A sheet of monoclinic TaMnTe2 (P21/c) (1 layer) was studied in LDA, where its work function φ equals 4.47 eV.